First-principles data

MoTe2, sheet by PBE → average in-plane Young's modulus of the sheet 78.64 N/m
titanium dioxide, nanosheet by PBE → average in-plane Young's modulus of the sheet 152.9 N/m
LiO4I, nanosheet by SevenNet-0 (machine-learned potential) → average in-plane Young's modulus of the sheet 16.64 N/m
InSe, sheet by LDA → average in-plane Young's modulus of the sheet 25.12 N/m
tungsten disulfide, nanosheet by PBEsol → average in-plane Young's modulus of the sheet 148.2 N/m
CdZnF4, sheet by SevenNet-l3i5+D3(BJ) (machine-learned potential) → average in-plane Young's modulus of the sheet 42.82 N/m
WMoTe4, nanosheet by PBE → average in-plane Young's modulus of the sheet 82.96 N/m
Y2OSe2, nanosheet by r²SCAN → average in-plane Young's modulus of the sheet 205.9 N/m
SnCuO2, sheet by MACE-MPA-0 (machine-learned potential) → average in-plane Young's modulus of the sheet 46.64 N/m
In2SeS, nanosheet by PBE → average in-plane Young's modulus of the sheet 49.64 N/m
Sb2SeTe2, nanosheet by SevenNet-l3i5 (machine-learned potential) → average in-plane Young's modulus of the sheet 37.91 N/m
ReSSe, nanosheet by PBE (remark: doubtful) → average in-plane Young's modulus of the sheet 79.94 N/m
PtSe2, sheet by PBEsol → average in-plane Young's modulus of the sheet 68.66 N/m
antimony, nanosheet by r²SCAN (remark: doubtful: it relaxed to a cell whose proportions differ from the given one's by over 8%) → average in-plane Young's modulus of the sheet 24.49 N/m
gallium(II) sulfide, nanosheet by PBE → average in-plane Young's modulus of the sheet 79.47 N/m
zirconium diselenide, nanosheet by PBEsol → average in-plane Young's modulus of the sheet 64.30 N/m
bismuth triiodide, nanosheet by PBE → average in-plane Young's modulus of the sheet 9.17 N/m
WMoSe4, sheet by GFN1-xTB (tight binding) → average in-plane Young's modulus of the sheet 90.12 N/m
WSSe, nanosheet by LDA → average in-plane Young's modulus of the sheet 138.4 N/m
GeSSe, sheet by CHGNet 0.3.0 (machine-learned potential) → average in-plane Young's modulus of the sheet 53.13 N/m
MoS2, sheet by Stillinger-Weber (force field) → average in-plane Young's modulus of the sheet 97.72 N/m
cadmium iodide, nanosheet by PET-OMat-S (machine-learned potential) → average in-plane Young's modulus of the sheet 18.82 N/m
boron arsenide, nanosheet by GFN1-xTB (tight binding) → average in-plane Young's modulus of the sheet 121.0 N/m
HfZrSeSTe2, sheet by MACE-MPA-0 (machine-learned potential) → average in-plane Young's modulus of the sheet 51.68 N/m
tin diselenide, nanosheet by PBE → average in-plane Young's modulus of the sheet 56.31 N/m
boron antimonide, nanosheet by PET-MAD-S 1.6+D3(BJ) (machine-learned potential) → average in-plane Young's modulus of the sheet 93.38 N/m
InGaSSe, nanosheet by PET-OMAD-S (machine-learned potential) → average in-plane Young's modulus of the sheet 58.44 N/m
lead bromide, nanosheet by r²SCAN → average in-plane Young's modulus of the sheet 15.79 N/m
InGaTe2, nanosheet by PBEsol → average in-plane Young's modulus of the sheet 49.05 N/m
tungsten diselenide, nanosheet by PET-OMat-S (machine-learned potential) → average in-plane Young's modulus of the sheet 105.3 N/m
aluminum nitride, nanosheet by PBEsol → average in-plane Young's modulus of the sheet 111.4 N/m
PtSSe, nanosheet by PBEsol → average in-plane Young's modulus of the sheet 73.57 N/m